{"formula": "rhombohedral IrMg3O6", "sg": "R-3", "xc": "DFT-PBEsol", "remark": "not the ground state; doubtful: the moment doesn't fit the electron count, so bands are partly filled on this k-mesh", "DOS within ~0.4 eV of E_F [states/eV per atom]": 0.355, "spin polarization near E_F [%]": -1.12, "largest single-site spin moment (m_max) [μ_B]": 1.196}
{"formula": "monoclinic FeSc4Te", "sg": "C2/c", "xc": "HISS", "DOS within ~0.4 eV of E_F [states/eV per atom]": 0.462}
{"formula": "rhombohedral Cu3SeTe3Ti", "sg": "R3m", "xc": "BEEF-vdW", "DOS within ~0.4 eV of E_F [states/eV per atom]": 0.643}
{"formula": "tetragonal AuPd12Sn3", "sg": "P4/mmm", "case": "Pt dopant on a Pd site (PtPd) (site 2 of 5), 1 in 24", "xc": "SG4", "DOS within ~0.4 eV of E_F [states/eV per atom]": 0.751}
{"formula": "trigonal Co8Nb3Pt", "sg": "P3m1", "case": "Mo dopant on a Nb site (MoNb) (next to 12 Co, 1 Nb and 3 Pt), 1 in 9", "xc": "SOGGA11", "remark": "not the ground state", "DOS within ~0.4 eV of E_F [states/eV per atom]": 1.356, "spin polarization near E_F [%]": -3.98, "total spin magnetic moment of the cell [μ_B]": 3.721, "largest single-site spin moment (m_max) [μ_B]": 0.460}
{"formula": "monoclinic CoMgNNi2", "sg": "P2/m", "xc": "DFT-HSE06", "remark": "doubtful: the cells may be in different spin or electronic states, so their differences needn't come from the stated change", "DOS within ~0.4 eV of E_F [states/eV per atom]": 0.173, "spin polarization near E_F [%]": -11.53, "largest single-site spin moment (m_max) [μ_B]": 1.800}
{"formula": "rhombohedral C5HfWZr3", "sg": "R3m", "xc": "DFT-r2SCAN", "DOS within ~0.4 eV of E_F [states/eV per atom]": 0.212}
{"formula": "orthorhombic iridium diboride", "sg": "Pmmn", "xc": "DFT-PBEsol", "DOS within ~0.4 eV of E_F [states/eV per atom]": 0.279}
{"formula": "trigonal CCr2Hf4N5", "sg": "P-3m1", "case": "neutral C interstitial (C_i), 48-atom cell", "xc": "DFT-PBEsol", "DOS within ~0.4 eV of E_F [states/eV per atom]": 0.338, "spin polarization near E_F [%]": -6.29, "largest single-site spin moment (m_max) [μ_B]": 2.095}
{"formula": "Pd3In", "sg": "Pm-3m", "case": "Bi substituting for Pd, 1 in 24", "xc": "r²SCAN+SOC", "DOS within ~0.4 eV of E_F [states/eV per atom]": 0.440}
{"formula": "monoclinic Se4SnTa", "sg": "C2/m", "xc": "HSE06+D3(BJ)", "DOS within ~0.4 eV of E_F [states/eV per atom]": 0.257}
{"formula": "orthorhombic CuF6Na2Zn", "sg": "Amm2", "xc": "optPBE-vdW", "DOS within ~0.4 eV of E_F [states/eV per atom]": 0.227, "spin polarization near E_F [%]": -93.59, "largest single-site spin moment (m_max) [μ_B]": 0.728}
{"formula": "Ni3Si", "sg": "Pm-3m", "xc": "WC", "DOS within ~0.4 eV of E_F [states/eV per atom]": 0.640}
{"formula": "tetragonal Al5Ru6Ti", "sg": "I4/mmm", "xc": "LAK", "DOS within ~0.4 eV of E_F [states/eV per atom]": 0.651}
{"formula": "monoclinic Fe4MnNi2Pt3", "sg": "C2/m", "case": "Co dopant on a Ni site (CoNi), 1 in 6", "xc": "DFT-PBEsol", "DOS within ~0.4 eV of E_F [states/eV per atom]": 1.065, "spin polarization near E_F [%]": -6.56, "total spin magnetic moment of the cell [μ_B]": 48.65, "largest single-site spin moment (m_max) [μ_B]": 2.940}
{"formula": "monoclinic Ni3PtSi4", "sg": "P21/m", "xc": "mBEEF", "DOS within ~0.4 eV of E_F [states/eV per atom]": 0.277}